First-principles data

According to PBE+U, barium bismuth manganese oxide (BaBi₂Mn₂O₈) (R3̄) has a largest spin moment on one atom of 3.030 μB.